Calculations on the Cu2Pt2Y (100) surface in I4/mmm (film 3.7 angstroms in thickness) with vdW-DF-C09 yield a workfunction of 4.05 eV.
Calculations on the ordered Zr0.2Ti0.8 (110) surface in I4/m (film 13.9 angstroms in thickness) with HSE yield a workfunction of 3.41 eV.
Calculations on the Ta10Ge7 (11-20) surface in P-31m (film 7.7 angstroms in thickness) with HSE yield a workfunction of 4.13 eV.
Calculations on a (110) film of Mg3PdZn (about 9 Å thick (on the ordered crystal's own axes)) with HSE yield a workfunction of 3.45 eV.
Calculations on a 2D sheet of PtSeTe in P-3m1 (layer count 1) with rev-vdW-DF2 yield a workfunction of 5.13 eV.
Calculations on the CuPd2Hf (100) surface in Pmmn (film 6.8 angstroms in thickness) with r²SCAN+SOC yield a workfunction of 4.30 eV.
With HSE, we obtain for the (11-20) surface of SrCuGe in P-6m2 (8.3 Å film) a workfunction of 3.38 eV.
Calculations on the AuLaSi (11-20) surface in P-6m2 (film 8.6 angstroms in thickness) with GGA-PBEsol yield a workfunction of 3.66 eV.
Calculations on a (100) film of V4N3 (about 8 Å thick) with HSE yield a workfunction of 3.31 eV.
With r²SCAN+SOC, we obtain for the CoLaSr (001) surface in Cmcm (film 7.9 angstroms in thickness) a workfunction of 2.42 eV.
With PBEsol+SOC, we obtain for the manganese monoselenide (11-20) surface in P6_3/mmc (film 3.8 angstroms in thickness) (remark: not the ground state) a workfunction of 4.72 eV.
Calculations on the (110) surface of Cr5Al in P4/mmm (8.1 Å film) with r²SCAN+rVV10 (remark: doubtful) yield a workfunction of 4.31 eV.
Calculations on the Zn3Ni2Ti2 (10-11) surface in R-3m (film 10.7 angstroms in thickness) with GGA-PBEsol yield a workfunction of 3.40 eV.
Calculations on the (010) surface of WMoIrAg in Pmm2 (20.2 Å film) with v2-sregTM yield a workfunction of 4.99 eV.
Calculations on the AlPtCa (100) surface in Pnma (film 3.5 angstroms in thickness) with WC yield a workfunction of 3.21 eV.
With HSE, we obtain for the AlCuCo (100) surface in P2_1/m (film 11.5 angstroms in thickness) a workfunction of 4.46 eV.